First-principles data

InAlS3 (space group Cc, No. 9)
functional: r2SCAN
CBM effective mass: 0.33 m0